Calculated properties

CaYbMg₄Bi₄ (space group C2/m) by PBEsol (remark: 4f levels left out) → direction-averaged hole mass mh (harmonic mean) 0.096 m₀
Y₂ScInN₄ (space group I4̄m2) by LDA → direction-averaged hole mass mh (harmonic mean) 0.409 m₀
SnGeTe2, sheet, +2% biaxial strain in its plane by GLLB-SC → direction-averaged hole mass mh (harmonic mean) 0.151 m₀
HfSiO₄ (space group F4̄3m), +2% equibiaxial strain in (111), other strain components zero by PBE (remark: doubtful) → direction-averaged hole mass mh (harmonic mean) 2.012 m₀
Zn₆S₂Se₃Te (space group P3m1) by LDA → direction-averaged hole mass mh (harmonic mean) 0.259 m₀, Voigt–Reuss–Hill shear modulus 30.87 GPa, E_Hill 80.93 GPa, elastic stiffness c11 114.7 GPa, elastic stiffness c12 53.01 GPa
TiSiC₂ (space group R3m), biaxially strained by +2% in the (0001) plane by WC → direction-averaged hole mass mh (harmonic mean) 1.344 m₀
LuAlO3 (space group R3c), +0.8% biaxial strain in the (0001) plane by PBEsol → direction-averaged hole mass mh (harmonic mean) 0.879 m₀, strain energy Es 1.749 meV per atom, mean biaxial stress (tension positive) 3.781 GPa
Sc2GaAlO6 (space group R3), at 10 GPa by SCAN (remark: doubtful) → direction-averaged hole mass mh (harmonic mean) 1.138 m₀
LiCuCl2 (space group R-3m), at 3 GPa by r²SCAN+D3(BJ) → direction-averaged hole mass mh (harmonic mean) 1.687 m₀
Na₂CoSnO₄ (space group C2/m), biaxially strained by -1% in the (001) plane by PBE (remark: doubtful) → direction-averaged hole mass mh (harmonic mean) 4.842 m₀
RbBSe3 (space group P21/c), +0.8% biaxial strain in the (100) plane by PBEsol → direction-averaged hole mass mh (harmonic mean) 1.081 m₀, strain energy Es 0.225 meV per atom, mean biaxial stress (tension positive) 0.343 GPa
WMoSeSTe₂ (space group P3m1), under uniaxial strain of +1.6% in the [112̄0] direction by rev-vdW-DF2 → direction-averaged hole mass mh (harmonic mean) 1.024 m₀, strain energy Es 2.509 meV per atom, uniaxial stress σ (positive in tension) 2.324 GPa
YNbO₄ (space group P2₁/c), biaxially strained by -1.5% in the (100) plane by r2SCAN → direction-averaged hole mass mh (harmonic mean) 3.129 m₀
Ge₅SiN₈ (space group Pm), under uniaxial strain of -1% in the [010] direction by LDA (remark: doubtful) → direction-averaged hole mass mh (harmonic mean) 4.375 m₀
BaZnFeH₆ (space group F4̄3m) by LDA (remark: doubtful) → direction-averaged hole mass mh (harmonic mean) 5.435 m₀
TiPtS₄ (space group P2/m) by PBE (remark: doubtful: the gap is so narrow that the bands may be inverted) → direction-averaged hole mass mh (harmonic mean) 0.431 m₀
AlGa₅As₆ (space group P31m) by PBEsol → direction-averaged hole mass mh (harmonic mean) 0.113 m₀
SnSi₄C₅ (space group R3m), sheared by +4.5% between the [11̄00] and [0001] axes by PBE → direction-averaged hole mass mh (harmonic mean) 0.613 m₀, strain energy Es 9.172 meV per atom, shearing stress 5.654 GPa
W₂Mo₂S₇Se (space group Pm), -2.4% equibiaxial strain in (001), other strain components zero by r²SCAN+D3(BJ) → direction-averaged hole mass mh (harmonic mean) 0.822 m₀, strain energy Es 20.87 meV per atom, mean biaxial stress (tension positive) -7.818 GPa
BaSeO (space group Cc) by PBEsol (remark: doubtful) → direction-averaged hole mass mh (harmonic mean) 1.145 m₀
anatase (TiO₂), biaxially strained by +1% in the (110) plane by PBEsol (remark: doubtful) → direction-averaged hole mass mh (harmonic mean) 1.423 m₀; vs observed: unstrained TiO2 (anatase, I41/amd): hole mass = 0.8 m_e
GeSiO₄ (space group C2) by PBE (remark: doubtful) → direction-averaged hole mass mh (harmonic mean) 3.290 m₀
NaCrO₂ (space group C2/m), under uniaxial strain of +1.5% in the [001] direction by PBEsol → direction-averaged hole mass mh (harmonic mean) 2.337 m₀, largest atomic spin magnetic moment 2.680 μ_B, strain energy Es 1.157 meV per atom, uniaxial stress σ (positive in tension) 2.704 GPa
Sc₂SeTe₂, 2D sheet, uniaxial ΔL/L0 = +2.4% along the in-plane direction orthogonal to a shortest lattice vector by GLLB-SC → direction-averaged hole mass mh (harmonic mean) 0.234 m₀